DFT results

An N atom (bonded to 2 C and Hf; N-C 1.36 to 1.46 Å, N-Hf 2.18 Å; one of 2 alike) of intact adsorbed HfCp(NMe2)3 on Ir(111), with a quarter layer of O in fcc hollows (2×2) (coverage 0.98 per nm²) was studied in r²SCAN ΔSCF on r²SCAN+rVV10 geometries (remark: its lab check passed, but had no case like this), where its core-level N 1s binding energy (from the Fermi level, calibrated to one measured line) equals 397.40 eV.
Within RPBE ΔSCF on r²SCAN+rVV10 geometries, an N atom (bonded to 2 C and Sn, and to Ru of the surface; one of 2 alike) of intact adsorbed Sn(NMe2)4 on clean RuAl(110) (1.00 nm⁻² coverage) (remark: its lab check passed, but had no case like this; partly dissociated, with a bond stretched by over 18%; at best metastable, as a reacted form is lower) is found to have a core-level N 1s binding energy (from the Fermi level, calibrated to one measured line) of 397.84 eV.
Within RPBE ΔSCF on r²SCAN+rVV10 geometries, an N atom (bonded to C) of gaseous acetonitrile (MeCN) (isolated molecule) is found to have a core-level N 1s binding energy (from the vacuum level, calibrated to one measured line) of 405.21 eV and a core-level N 1s binding-energy shift (relative to N bonded to 3 H in gaseous NH3) of -0.31 eV.
An N atom (in C2H11AlHfN3; bonded to 2 H, Al and Hf) of the adsorbed product of the step Hf-N-H* + AlMe3 → Hf-N-AlMe2* + CH4 (earlier: HfCl4 binds at N-H and loses Cl as HCl, then NH3 replaces the grafted group's Cl with NH2, releasing HCl (three times)) on NH2/NH-terminated β-Si3N4(0001) with 6.0 NH2 nm⁻² and 6.0 NH nm⁻² (0.67 nm⁻² coverage) was studied in r²SCAN ΔSCF on r²SCAN+rVV10 geometries (remark: its lab check passed, but had no case like this; the product may have lower forms), where its core-level N 1s binding energy (from the vacuum level of the adsorbate-free surface, calibrated to one measured line) equals 401.86 eV, its core-level N 1s binding-energy shift (relative to the substrate's own line) equals 1.44 eV, its initial-state part of the N 1s shift (relative to the substrate's own line) equals 0.49 eV and its final-state (screening) part of the N 1s shift (relative to the substrate's own line) equals 0.95 eV.
Within RPBE ΔSCF on r²SCAN+rVV10 geometries, an N atom (bonded to 2 C and Si, and to Si of the surface) of intact adsorbed SiMe3(NMe2) on adsorbate-free (111) surface of CoSi2 with Si/Co/Si as its top three atomic layers (0.91 nm⁻² coverage) (remark: its lab check passed, but had no case like this) is found to have a core-level N 1s binding energy (from the Fermi level, calibrated to one measured line) of 399.61 eV.
Within r²SCAN ΔSCF on r²SCAN+rVV10 geometries, an N atom (bonded to 2 C and Hf, and to Zr of the surface; one of 2 alike) of intact adsorbed HfCp(NMe2)3 on clean m-ZrO2(-111) (0.75 nm⁻² coverage) (remark: its lab check passed, but had no case like this) is found to have a core-level N 1s binding energy (from the vacuum level of the adsorbate-free surface, calibrated to one measured line) of 402.79 eV.
An N atom (bonded to 2 C and Y; one of 6 alike) of gaseous tris(N,N'-diisopropylformamidinato)yttrium (Y(iPr-fmd)3) (molecule in isolation) was studied in PBEsol ΔSCF on r²SCAN+rVV10 geometries (remark: its lab check passed, but lacked some of these elements), where its core-level N 1s binding energy (from the vacuum level, calibrated to one measured line) equals 402.89 eV and its core-level N 1s binding-energy shift (relative to N bonded to 3 H in gaseous NH3) equals -2.63 eV.
Within r²SCAN ΔSCF on r²SCAN+rVV10 geometries, an N atom (in C9H24HfN3; bonded to 2 C and Hf, and to Ge of the surface; one of 2 alike) of the adsorbed product of the step Hf(NEtMe)4 → Hf(NEtMe)3* + NEtMe* on Ge(100)-p(2×2) (clean, buckled dimers) (0.78 nm⁻² coverage) (remark: its lab check passed, but had no case like this; the product may have lower forms) is found to have a core-level N 1s binding energy (from the vacuum level of the adsorbate-free surface, calibrated to one measured line) of 403.64 eV.
Within PBEsol ΔSCF on HSE06 geometries, an added N atom (bonded to 3 Al at 1.85 to 1.91 Å and 1 Zn at 2.04 Å; 2.4 Å into the amorphous Al2O3 from the interface) at an O vacancy with 2 N in place of 2 O beside it (charge 0; 1.3 Å into the amorphous Al2O3 from the interface) in a stack of amorphous Al2O3 on an amorphous InGaZn4O7 substrate (remark: atoms' shifts narrowly missed their lab check; one small model of the interface; includes a wider rearrangement of the stack; atoms move off their sites) is found to have a core-level N 1s binding energy (from the valence band maximum of amorphous InGaZn4O7, calibrated to one measured line) of 394.30 eV.
An N atom (in C4H12NSi; bonded to 2 C and Si; accepting an H bond from O) of the adsorbed product of the step O-H* + SiMe2(NMe2)2 → O-SiMe2(NMe2)* + HNMe2 on hydroxylated α-Al2O3(0001), with 15.3 bridging OH per nm² (coverage 0.73 per nm²) was studied in r²SCAN ΔSCF on r²SCAN+rVV10 geometries (remark: its lab check passed, but had no case like this; the product may have lower forms), where its core-level N 1s binding energy (from the vacuum level of the adsorbate-free surface, calibrated to one measured line) equals 402.95 eV.
Within r²SCAN ΔSCF on r²SCAN+rVV10 geometries, an N atom (in C8H25N4Sn; bonded to 2 C and Sn) of reacted Sn(NMe2)4 (turned into C8H25N4Sn (with H from the slab, on Hf and O)) on amorphous HfO2 with 6.7 OH groups/nm² (0.84 nm⁻² coverage) (remark: its lab check passed, but had no case like this; one small patch, and a learned potential made the glass; other products may be lower) is found to have a core-level N 1s binding energy (from the vacuum level of the adsorbate-free surface, calibrated to one measured line) of 402.48 eV.
Within PBEsol ΔSCF on r²SCAN geometries, an N atom (bonded to 5 Ti at 1.98 to 2.44 Å; 2.7 Å from the defect's centre; in the electrode's outer plane) at interstitial O (1.9 Å into the amorphous ZrO2 from the electrode's outer plane) in a stack of metal-insulator-metal stack (amorphous ZrO2, TiN(001) electrodes, O excess of 5.2 atoms/nm²) (remark: atoms' shifts narrowly missed their lab check; one small model of the interface; includes a wider rearrangement of the stack) is found to have a core-level N 1s binding energy (from the Fermi level, calibrated to one measured line) of 396.31 eV, a core-level N 1s binding-energy shift (relative to the mean line inside the electrode without the defect) of -1.18 eV, an initial-state part of the N 1s shift (relative to the mean line inside the electrode without the defect) of -1.06 eV and a final-state (screening) part of the N 1s shift (relative to the mean line inside the electrode without the defect) of -0.12 eV.
Within LAK ΔSCF on r²SCAN geometries, an N atom (bonded to 6 Ta at 2.18 to 2.45 Å; 4.2 Å into the electrode from the electrode's outer plane) in a stack of TaN(001)/m-HfO2(001)/TaN(001) MIM structure (remark: atoms' shifts narrowly missed their lab check; one small model of the interface; the stack has a lower, rebuilt form) is found to have a core-level N 1s binding energy (from the Fermi level, calibrated to one measured line) of 397.69 eV and a core-level N 1s binding-energy shift (relative to the mean line inside the electrode) of 0.06 eV.
An N atom (in C6H16HfN2; bonded to 2 C and Hf; one of 2 alike) of the adsorbed product of the step O-H* + O-Hf(NEtMe)3* → (O)2Hf(NEtMe)2* + HNEtMe (earlier: Hf(NEtMe)4 binds at O-H and loses NEtMe as HNEtMe) on (101) surface of α-cristobalite SiO2 with a single-silanol density of 4.9 nm⁻² (0.61 nm⁻² coverage) was studied in HSE06 ΔSCF on r²SCAN+rVV10 geometries (remark: its lab check passed, but had no case like this; the product may have lower forms), where its core-level N 1s binding energy (from the vacuum level of the adsorbate-free surface, calibrated to one measured line) equals 403.44 eV.
An N atom (bonded to 2 C and Zr, and to Ga of the surface; N-C 1.47 Å, N-Zr 2.35 Å, N-surface Ga 2.16 Å) of intact adsorbed ZrCp(NMe2)3 on amorphous InGaZnO4 with 6.9 OH groups/nm² (0.86 nm⁻² coverage) was studied in PBEsol ΔSCF on r²SCAN+rVV10 geometries (remark: its lab check passed, but had no case like this; one small patch, and a learned potential made the glass; the surface is metastable, as it has a lower form; at best metastable, as a reacted form is lower), where its core-level N 1s binding energy (from the vacuum level of the adsorbate-free surface, calibrated to one measured line) equals 403.17 eV.
Within RPBE ΔSCF on r²SCAN+rVV10 geometries, an N atom (in C8H27MoN4; bonded to 2 C and Mo) of reacted Mo(NMe2)4 (turned into C8H27MoN4 (with H3 from the slab, on O)) on TiN(111) covered by 2/3 ML O + 1/3 ML OH, both on the N sites that continue the bulk lattice (1.08 nm⁻² coverage) (remark: its lab check passed, but had no case like this; an idealized termination; other products may be lower; the hole is probably overscreened in this small cell; a charge-transfer final state, so the main line may lie higher) is found to have a core-level N 1s binding energy (from the Fermi level, calibrated to one measured line) of 398.82 eV and a core-level N 1s binding-energy shift (relative to the substrate's own line) of 1.60 eV.
Within r²SCAN ΔSCF on r²SCAN+rVV10 geometries, a surface N atom (bonded to 3 Al, and to Al of the adsorbate; 1.8 Å below the adsorbate-free surface's top heavy atom) beside the adsorbed product of the step N-H* + AlBr3 → N-AlBr2* + HBr on AlN(10-10) surface with every topmost Al capped by one NH2 and every topmost N by one H (1.08 nm⁻² coverage) (remark: its lab check passed, but had no case like this; the product may have lower forms) is found to have a core-level N 1s binding energy (from the vacuum level of the adsorbate-free surface, calibrated to one measured line) of 400.76 eV, a core-level N 1s binding-energy shift (relative to the substrate's own line) of -0.11 eV, an initial-state part of the N 1s shift (relative to the substrate's own line) of -0.22 eV and a final-state (screening) part of the N 1s shift (relative to the substrate's own line) of 0.11 eV.
Within PBEsol ΔSCF on r²SCAN+rVV10 geometries, an N atom (in C2H6N; bonded to 2 C, and to Al of the surface) of the adsorbed product of the step Hf(NMe2)4 → Hf(NMe2)3* + NMe2* on pristine aluminum (111) substrate (0.91 nm⁻² coverage) (remark: its lab check passed, but had no case like this; the product may have lower forms) is found to have a core-level N 1s binding energy (from the Fermi level, calibrated to one measured line) of 397.82 eV.
An N atom (bonded to 3 C; one of 2 alike) of gaseous tetramethylethylenediamine (tmeda) (isolated molecule) was studied in r²SCAN ΔSCF on r²SCAN+rVV10 geometries, where its core-level N 1s binding energy (from the vacuum level, calibrated to one measured line) equals 404.56 eV, its core-level N 1s binding-energy shift (relative to N bonded to 3 H in gaseous NH3) equals -0.96 eV, its initial-state part of the N 1s shift (relative to N bonded to 3 H in gaseous NH3) equals 0.48 eV and its final-state (screening) part of the N 1s shift (relative to N bonded to 3 H in gaseous NH3) equals -1.44 eV.
Within HSE06 ΔSCF on r²SCAN+rVV10 geometries, an N atom (in C6H18HfN3; bonded to 2 C and Hf; accepting an H bond from O; one of 3 alike) of the adsorbed product of the step O-H* + Hf(NMe2)4 → O-Hf(NMe2)3* + HNMe2 on hydroxylated hexagonal La2O3(0001), with 10.0 OH per nm² (coverage 0.83 per nm²) (remark: its lab check passed, but had no case like this; one of several forms of this termination; the surface is metastable, as it has a lower form; the product may have lower forms; a little less sure, as it converged slowly) is found to have a core-level N 1s binding energy (from the vacuum level of the adsorbate-free surface, calibrated to one measured line) of 401.01 eV.
An N atom (in C6H18N3Zr; bonded to 2 C and Zr, and to Zn of the surface; one of 2 alike) of the adsorbed product of the step O-H* + Zr(NMe2)4 → O-Zr(NMe2)3* + HNMe2 on hydroxylated wurtzite ZnO(0001), with 5.6 bridging OH per nm² (coverage 0.92 per nm²) was studied in HSE06 ΔSCF on r²SCAN+rVV10 geometries (remark: its lab check passed, but had no case like this; the slab has an unscreened polarization field; the slab's own field lowers the top's lines by roughly 0.2 eV against the substrate's; the product may have lower forms), where its core-level N 1s binding energy (from the vacuum level of the adsorbate-free surface, calibrated to one measured line) equals 400.90 eV.
An N atom (bonded to 2 C and Zr; accepting an H bond from O; one of 4 alike) of intact adsorbed Zr(NMe2)4 on Si(100)-(2×1) slab with one OH at the same end of every dimer in a row and one H at the opposite end (0.85 nm⁻² coverage) was studied in PBEsol ΔSCF on r²SCAN+rVV10 geometries (remark: its lab check passed, but had no case like this; at best metastable, as a reacted form is lower), where its core-level N 1s binding energy (from the vacuum level of the adsorbate-free surface, calibrated to one measured line) equals 402.21 eV.
An N atom (bonded to 6 Ti at 2.08 to 2.17 Å; 3.0 Å from the defect's centre; 2.1 Å into the electrode from the electrode's outer plane) at an N vacancy (4.2 Å into the electrode from the electrode's outer plane) in a stack of monoclinic HfO2(010) between TiN(001) electrodes with 3.7 more O per nm² was studied in r²SCAN ΔSCF (remark: atoms' shifts narrowly missed their lab check; one small model of the interface), where its core-level N 1s binding energy (from the Fermi level, calibrated to one measured line) equals 397.21 eV and its core-level N 1s binding-energy shift (relative to the mean line inside the electrode without the defect) equals 0.05 eV.
An N atom (bonded to 2 C and Si, and to Ta of the surface) of intact adsorbed SiMe3(NMe2) on bare cubic TaN(100), distorted (coverage 0.65 per nm²) was studied in PBEsol ΔSCF on r²SCAN+rVV10 geometries (remark: its lab check passed, but had no case like this; the thin slab distorts; the surface is metastable, as it has a lower form; the slab is probably too thin, so it may be 0.4 eV off; at best metastable, as a reacted form is lower; the hole is probably overscreened in this small cell), where its core-level N 1s binding energy (from the Fermi level, calibrated to one measured line) equals 400.71 eV and its core-level N 1s binding-energy shift (relative to the substrate's own line) equals 2.07 eV.